Calculated properties

NbTaHfC3 (Imm2), -1% uniaxial strain along [100]
functional: DFT (PBEsol)
volume: 11 Å³/atom